Simulation summary

Compound, Case, Method, ⁶⁹Ga quadrupole coupling constant [MHz], Spin density integrated over the atom's Voronoi cell [electrons]
α-GaN, "defect pair of Li replacing Ga and S replacing N (Li_Ga–S_N), charge 0, spin 1/2, about Cs symmetry, nucleus: Ga with 4 N at 1.93 to 1.94 Å, 1.94 Å from the atom with the most spin, mean of 2 alike", r2SCAN on HSE06 geometries, 10.3, -0.007